Computed values

Formula; Symmetry; System; Theory; Remark; Result
Ba2TiMnSe6(10-10) slab; No. 164; 12.0 Å film; r²SCAN; not the ground state; work function 4.16 eV
BeSiP2; No. 31; -; r²SCAN; -; formation energy -0.38 eV atom⁻¹